[r2SCAN molecular dynamics] Ge(111) surface with every top-layer atom capped by a single H, recoil ejection of GeH from the surface, kick along the outward normal to the group GeH as a whole, which has 3 Ge-Ge bonds to the surface and whose Ge lies 1.55 Å below the highest atom, 1.25 nm² cell at 0 K, one trajectory after a recoil of 7.214 eV: magnetic moment summed over the atomic spheres of the GeH at 167.96 fs = 0.35 μB